DFT results

crystal; functional; remark; result
Pt (111) on a WO3 (001) substrate; r2SCAN+rVV10; this method failed a lab check: a work of adhesion's change between two substrates; "ideal work of separation 0.620 J m⁻²; work of adhesion (limited to the metal's work of cohesion) 0.617 J m⁻²; contact angle θ 135 degrees"
Mg (10-11) (P6_3/mmc)/CuCrO2 (1-102) (R-3m) junction; r2SCAN+rVV10; this method failed a lab check: work of separation; ideal work of separation 1.45 J m⁻²
Fd-3m MgRh2O4(100) on Fm-3m MgSe(100); r2SCAN+rVV10; -; "ideal work of separation 2.15 J m⁻²; smallest cross-interface atomic separation 1.95 Å; dipole potential step across the interface 1.37 eV"
Fm-3m Fe3Si(110) on I-42d AgInS2(110); r2SCAN+rVV10; this method failed a lab check: work of separation; ideal work of separation 1.84 J m⁻²
YAg (111) (Pm-3m)/Ti5Al2C3 (0001) (R-3m) junction; r2SCAN+rVV10; -; "ideal work of separation 2.88 J m⁻²; smallest cross-interface atomic separation 2.80 Å; ΔΦ (YAg relative to Ti5Al2C3) -1.48 eV"
P6/mmm YSi2(10-11) on Pmmn Ag3Sn(100); r2SCAN+rVV10; -; "ideal work of separation 1.48 J m⁻²; smallest cross-interface atomic separation 2.56 Å; ΔΦ (YSi2 relative to Ag3Sn) -0.418 eV"
I41md TaP(101) on I4mm Pb2ZrTiO6(100) [perovskite (110)]; r2SCAN+rVV10; this method failed a lab check: work of separation; ideal work of separation 2.20 J m⁻²
Fm-3m AgBr(100) on Fm-3m NaBr(100), fit 2; r2SCAN+rVV10; -; "ideal work of separation 0.351 J m⁻²; smallest cross-interface atomic separation 2.87 Å; dipole potential step across the interface 1.00 eV"